r²SCAN gives CMoNTi2W (Imm2, no. 44) (SL with (m, n) = (1, 1)) a mean distance from W to its 3 nearest neighbours of 2.070 Å.